Calculations on the interstitial-interstitial C–O complex in Cu in Fm-3m (108-site cell, pair separation 2.75 Å, 2 common host neighbours, C with 6 and O with 6 Cu neighbours) with r2SCAN (remark: not checked against measurements) yield a pair binding energy (positive when binding is favorable) of -0.111 eV.